Simulation summary

According to DFT-PBEsol, the band of the bend of CH bonded to two C and Ru (mixed with the C-C stretch of CH bonded to two C and Ru; the 4th highest in wavenumber of 5 such; 2 modes per cell) at the reacting site before the step O-Ru(C5H5)* + HCOOH → O-Ru(O2CH)* + CpH (earlier: RuCp2 binds at O-H and loses Cp as CpH) on α-cristobalite SiO2(101) with a single-silanol density of 4.9 nm⁻² (1.6 nm² cell) (remark: not checked against measurements; rough, from few k-points) has an infrared intensity (per cell, summed over both in-plane directions) of 18 km/mol.